ZrO2 + 6.25 at.% Sr (cation basis), orthorhombic Pbca, antipolar, with 3.12% of O sites empty to balance the dopant charge (epitaxial constraint: polar phase (111), biaxial strain 0%, orientation of lowest energy for this phase, 1 SQS, Zr30Sr2O62) was studied in HSE06 on r²SCAN+rVV10 geometries (remark: not checked against measurements), where its highest filled level relative to the polar Pca21 film's (aligned at the anions) equals -0.06 eV and its lowest empty level relative to the polar Pca21 film's (aligned at the anions) equals 0.18 eV.

Hf0.5Zr0.5O2 + 3.12 at.% Be (cation basis), orthorhombic Pbca, antipolar, with 1.56% of O sites empty to balance the dopant charge (epitaxial constraint: polar phase (111), biaxial strain +2%, orientation of lowest energy for this phase, 1 SQS, Zr16Hf15BeO63) was studied in HSE06 on r²SCAN+rVV10 geometries (remark: not checked against measurements), where its highest filled level relative to the polar Pca21 film's (aligned at the anions) equals -0.09 eV and its lowest empty level relative to the polar Pca21 film's (aligned at the anions) equals -0.10 eV.

Within HSE06 on r²SCAN+rVV10 geometries, La-Ta co-doped m-Hf0.5Zr0.5O2 (P21/c), 6.25 cat% La and 6.25 cat% Ta (epitaxial constraint: polar phase (001), biaxial strain 0%, orientation of lowest energy for this phase, 1 SQS, Hf14Zr14La2Ta2O64) (remark: not checked against measurements) is found to have a highest filled level relative to the polar Pca21 film's (aligned at the anions) of -0.02 eV and a lowest empty level relative to the polar Pca21 film's (aligned at the anions) of -0.13 eV.

Within HSE06 on r²SCAN+rVV10 geometries, La-doped monoclinic ZrO2 (P21/c) with La on 6.25% of cation sites and charge-compensating vacancies on 1.56% of O sites (epitaxial constraint: polar phase (001), biaxial strain -3%, orientation of lowest energy for this phase, 1 SQS, Zr30La2O63) (remark: not checked against measurements) is found to have a highest filled level relative to the polar Pca21 film's (aligned at the anions) of -0.05 eV and a lowest empty level relative to the polar Pca21 film's (aligned at the anions) of -0.09 eV.